Calculated properties

When the (100) surface of Pb4S3Se (Pmmn) (4.2 Å film) is calculated with PET-OMAD-S (machine-learned potential), the surface energy is 0.3 J/m².
We ran revTPSS on the neutral Sb<sub>i</sub> defect in In<sub>3</sub>Al<sub>3</sub>As<sub>4</sub>Sb<sub>2</sub> (Cm, No. 8) (pure-element reservoirs, 36-atom supercell) (remark: doubtful: it includes the strain energy of another functional's geometry) and found that its defect formation energy is 2.6 eV.
When VCrGe<sub>2</sub>O<sub>8</sub> (Imm2, No. 44) is calculated with DFT-r2SCAN, the net moment is 0.2 μB per atom.
When the neutral Mg<sub>Si</sub> defect in Mg<sub>2</sub>Pt<sub>3</sub>Si (R-3m, No. 166) (pure-element reservoirs, 24-atom supercell) is calculated with PET-OMat-S (machine-learned potential), the defect formation energy is 0.5 eV.
We ran AM05 on the Pb<sub>Si</sub> defect in HfCu<sub>2</sub>Si<sub>2</sub> (I4/mmm, No. 139) (1 out of 10) (remark: doubtful: it includes the strain energy of another functional's geometry) and found that its substitution energy is 3.2 eV.
We ran HISS on a (11-20)-oriented La<sub>5</sub>NS<sub>4</sub> surface (R-3m, No. 166) (6.0 Å thick film) and found that its work function is 2.2 eV.
We ran MACE-MPA-0 (machine-learned potential) on LuCuAs<sub>2</sub> (P4/nmm, No. 129) and found that its volume is 18 Å³ per atom.
When the Pt<sub>Mg</sub> defect in rocksaline MgMoN<sub>2</sub> (1 out of 8) is calculated with GAM, the substitution energy is 5.7 eV.
We ran r2SCAN+rVV10 on ScNiZnAl (Imm2, No. 44) and found that its volume is 14 Å³ per atom.
When a (10-10)-oriented InSbSe<sub>2</sub> surface (R-3m, No. 166) (9.6 Å thick film) is calculated with DFT-HSE06, the calculated band gap is 0.5 eV.
We ran HSE12s+SOC on a sheet of Sn3S3Se2Te (Cm) (1 layer) and found that its calculated band gap is 0.6 eV.
We ran HSEsol on a (10-10)-oriented GaAl<sub>2</sub>As<sub>3</sub> surface (P6<sub>3</sub>mc, No. 186) (3.5 Å thick film) and found that its ionization potential is 6.1 eV.
We ran DFT-PBEsol on the Sn<sub>Sb</sub> defect (site 2 of 7) in Al<sub>8</sub>AsSb<sub>7</sub> (P3m1, No. 156) (1 out of 21) and found that its substitution energy is 1.1 eV.
When Mg3PtPd (Cmcm) is calculated with optPBE-vdW, the calculated band gap is 0.0 eV.
When the (101) surface of MgLa2P2 (P4/mbm) (10.6 Å film) is calculated with DFT-r2SCAN, the ionization potential is 3.1 eV.
We ran DFT-r2SCAN on NbFe3Ga2 (P-3m1) (remark: doubtful) and found that its volume is 14 Å³ per atom.